Simulation summary

crystal  symmetry  case  functional  result  experiment
CaNbO3(OH)  Pc  -  DFT (r2SCAN)  density 4.10 g/cc; decomposition energy (negative if stable) 11 meV per atom; E_coh 5.90 eV per atom  -
Li2Pt  P6/mmm  -  DFT (r2SCAN)  density 8.68 g/cc; decomposition energy (negative if stable) -53 meV per atom; E_coh 3.50 eV per atom; DOS at the Fermi level 0.22 per eV per atom  -
L-SbOF  Pnma  -  rev-vdW-DF2  density 5.17 g/cc  -
irarsite (IrAsS)  P2_13  -  DFT (r2SCAN)  density 10.13 g/cc; decomposition energy (negative if stable) 6 meV per atom; E_coh 5.01 eV per atom  IrAsS (pyrite type, Pa-3): density 10.23 g/cm³ (298 K, X-ray density)
Pb4O3I2  C222  -  r²SCAN+rVV10  density 8.25 g/cc; decomposition energy (negative if stable) 54 meV per atom; E_coh 3.74 eV per atom  -
Na3Pb2Cl7  C2/m  -  r²SCAN+rVV10  density 4.15 g/cc; decomposition energy (negative if stable) 18 meV per atom; E_coh 3.35 eV per atom  -
ThCoH4  P2_1/m  spin-restricted  DFT (r2SCAN)  density 8.85 g/cc; E_coh 3.75 eV per atom; DOS at the Fermi level 0.279 per eV per atom  -
Sc2CCl2  R-3m  -  vdW-DF3-opt2  density 3.23 g/cc; decomposition energy (negative if stable) -82 meV per atom  -